Simulation summary

AuYCaSi3 (space group Fmmm, #69); r2SCAN; mean Bader basin volume (Ca): 13.6 Å³; mean Bader basin volume (Y): 16.2 Å³; mean Bader basin volume (Au): 28.6 Å³; mean Bader basin volume (Si): 21.5 Å³
tetragonal perovskite cesium lead iodide dibromide (space group P4/mbm, #127); HSE06; calculated least direct gap: 2.15 eV; calculated band gap with spin-orbit coupling: 1.24 eV; calculated least direct gap with spin-orbit coupling: 1.24 eV
AgCuTiTe3 (space group C2/m); r2SCAN+rVV10; nearest neighbours (Cu–Te): 2.58 Å; nearest neighbours (Ti–Te): 2.66 Å; nearest neighbours (Ag–Te): 2.73 Å
ZrPt6Cd (space group P4/mmm); r2SCAN; volume: 16.1 Å³/atom